First-principles data

When La<sub>5</sub>GeTe<sub>4</sub> (I4/m) is calculated with r²SCAN+rVV10, the optical reflectivity R at 450 nm is 25 %, the optical reflectivity R at 550 nm is 25 %, the optical reflectivity R at 633 nm is 27 % and the optical reflectivity R at 650 nm is 27 %.
We ran r²SCAN on Ni4CuGe (C2/m) and found that its optical reflectivity R at 450 nm is 52 %, its optical reflectivity R at 550 nm is 56 %, its optical reflectivity R at 633 nm is 61 % and its optical reflectivity R at 650 nm is 62 %.